Q: What does r2SCAN give for an O vacancy with Mg in place of Hf beside it near the interface of amorphous HfO2 on amorphous InGaZnO4 (0.0 Å into the amorphous HfO2 from interface 1) (remark: one site in one model; includes a wider rearrangement of the stack; a lower structure may be missing; not checked against measurements)?
A: The passivation reaction energy (negative if exothermic) exchanging atoms with hcp Mg and hcp Hf (Fermi level at mid-gap of amorphous InGaZnO4) is 5.32 eV.